Compound & Space group & Theory & Result \\
\hline
Mg$_2$FeOsO$_6$ & R3 & r²SCAN & largest atomic moment 3.81 μB; magnetisation 0.22 T; lead of parallel spins over the best other order 4 meV per magnetic atom \\
Rb$_2$Mn(SO$_4$)F$_3$ & P2$_1$/c & r2SCAN+U+rVV10 & largest atomic moment 3.27 μB; magnetisation 0.00 T; lead of parallel spins over the best other order -7 meV per magnetic atom \\
Cs2LiMn(CN)6 & Fm-3m & r²SCAN & largest atomic moment 1.63 μB; magnetisation 0.00 T; lead of parallel spins over the best other order -2 meV per magnetic atom \\
EuIF & Pnma & r2SCAN+rVV10 & largest atomic moment 6.72 μB; magnetisation 1.03 T; lead of parallel spins over the best other order 1 meV per magnetic atom \\
BaFeSi & P63/mmc & r²SCAN & largest atomic moment 2.94 μB; magnetisation 0.00 T; lead of parallel spins over the best other order -128 meV per magnetic atom \\
Eu$_2$Cu$_6$P$_5$ & I4/mmm & r²SCAN & largest atomic moment 6.72 μB; magnetisation 0.80 T; size of the spin polarisation at Fermi level 38 %; lead of parallel spins over the best other order 1 meV per magnetic atom \\
La$_2$Co$_3$Ga & R$\bar{3}$m & r²SCAN & largest atomic moment 1.74 μB; magnetisation 0.41 T; size of the spin polarisation at Fermi level 10 %; lead of parallel spins over the best other order 10 meV per magnetic atom \\
SrLaFeGeO6 & Cm & r2SCAN+U & largest atomic moment 3.98 μB; magnetisation 0.00 T; lead of parallel spins over the best other order -39.3 meV per magnetic atom \\
LiMnVO$_4$ & Pc & r2SCAN+U & largest atomic moment 4.02 μB; magnetisation 0.00 T; lead of parallel spins over the best other order -11 meV per magnetic atom \\
Ta$_3$Mn$_2$Fe$_2$As & P4mm & r²SCAN & largest atomic moment 1.50 μB; magnetisation 0.19 T; size of the spin polarisation at Fermi level 79 %; lead of parallel spins over the best other order 10.2 meV per magnetic atom \\
CuBrCl$_8$ & P1 & GGA-PBE & largest atomic moment 0.65 μB; magnetisation 0.00 T; lead of parallel spins over the best other order 0.0 meV per magnetic atom \\
Fe2(NH3)2N3H3 & R32 & r²SCAN & largest atomic moment 3.34 μB; magnetisation 0.00 T; lead of parallel spins over the best other order -563 meV per magnetic atom \\